compound	space group	theory	cohesive energy [eV atom⁻¹]
FeSb2O4	P42/mbc	r²SCAN+rVV10	4.55
Hg2SO4	P2/c	r2SCAN	3.20